Formula & Space group & System & Theory & Density of electronic states g(E) within roughly 0.4 eV on either side of the Fermi level [states/eV per atom] \\
\hline
rhombohedral Ge2 Ta3 Ti3 & R$\bar{3}$ & superlattice period 2 + 2 & r2SCAN & 1.124 \\